Calculated properties

Calculations on the etch step (*O)3SiF + HF(g) → (*O)2SiF2 + *OH (HF breaking the Si-O back bond) on SiO₂(101) (α-cristobalite, 4.9 F/nm²) (A_cell = 1.63 nm²) with transition-state theory on HSE06-D3(BJ)//r²SCAN+rVV10 with a CCSD(T) cluster correction (remark: r2SCAN+rVV10 missed its lab check on barriers) yield a log10 of the forward rate per vacant site (s⁻¹) from the gas at a reactant partial pressure of 1 Torr and 25 °C of -17.2, a log10 of the forward rate per vacant site (s⁻¹) from the gas at a reactant partial pressure of 1 Torr and 250 °C of -8.8, a log10 of the forward rate per vacant site (s⁻¹) from the gas at a reactant partial pressure of 1 Torr and 600 °C of -4.2 and a base-10 logarithm of the first-order rate constant in s⁻¹ for reaction of the adsorbed reactant at 25 °C of -9.8.